| formula | symmetry | method | shear modulus [GPa] | Young's modulus [GPa] |
|---|---|---|---|---|
| Th2CAs | R-3m | r2SCAN | 67 | 171 |